Within TPSS, the Mn_i^{0} defect in cubic MnGa4 [Im-3m, cubic] (30-atom cell, Mn-rich) (remark: doubtful: it includes the strain energy of another functional's geometry) is found to have an E_f of 0.77 eV.
Within DFT-PBEsol, a (110) slab of tetragonal ordered Ga0.5Al0.5N [P4/mmm, tetragonal] (10.4 Å film) is found to have an electron affinity (EA) of 3.72 eV.
Within DFT-PBEsol, the (10-10) surface of TiSe [P63/mmc] (11.6 Å film) is found to have an electron work function of 3.95 eV.
Within WC, a (001) slab of tetragonal WGe2 (tungsten digermanide) [I4/mmm, tetragonal] (12.3 Å film) is found to have an electron work function of 4.53 eV.